Computed values

When W2HfMoS8 (space group P3m1) is calculated with GFN1-xTB (tight binding) (remark: doubtful: it relaxed to a cell whose proportions differ from the given one's by over 8%), the volume is 18.2 Å³/atom.